First-principles data

pyrochlore yttrium hafnate (space group Fd3̄m, No. 227), -2% isotropic strain within the (001) plane by GGA-PBEsol -> density 7.876 g/cm3, average nearest-neighbor distance ⟨d_NN⟩ 2.093 angstrom, d_min(Y–first shell) 2.229 angstrom, longest Y bond length in the first coordination shell 2.456 angstrom, lattice strain perpendicular to the (001) planes 1.379 %
BaAlGeH (space group P3m1), -2.25% uniaxial strain along [0001], other dimensions held by DFT-LDA -> total energy per atom referenced to zero strain 2.162 meV/atom, axial stress under uniaxial loading (tensile positive) -1.536 GPa